Simulation summary

According to r2SCAN, Pd$_2$Ca$_3$BaO$_6$ in #5 (remark: doubtful: the cell and its end members may not have kept one structure) has an enthalpy of mixing ΔH$_{mix}$ from the Immm end members Ba$_2$PdO$_3$ and Ca$_2$PdO$_3$ of 44.56 meV per atom.